1. rhombohedral magnesium platinum silicide Mg$_2$Pt$_3$Si (No. 166), neutral Mg monovacancy, 24-atom cell: LDA average DOS within approximately ±0.4 eV of the Fermi level 0.277 states/eV per atom
2. trigonal PtSe$_2$Te$_2$Zr (No. 156), Sb at the Se position (next to 3 Zr), 1 in 8: HSE06+D3(BJ) average DOS within approximately ±0.4 eV of the Fermi level 0.171 states/eV per atom